We ran PBEsol on HSE06 geometries on an arsenic vacancy defect ($\mathrm{Vac_{As}}$) in zincblende GaAs (charge 0, spin 1/2, about Cs symmetry, nucleus: As with 4 Ga at 2.44 to 2.48 Å, 2.48 Å from the atom with the most spin, mean of 2 alike) (remark: this charge is never the stable one; the sign means little, as η is near 1) and found that its quadrupole coupling constant e²qQ/h of ⁷⁵As is 24.2 MHz.